Computed values

Within DFT (r2SCAN), the 189Os Mössbauer spectrum of Sr3OsO6 in P-1 is found to have an isomer shift against a source of ¹⁸⁹Ir (Os) of -1.07 mm/s.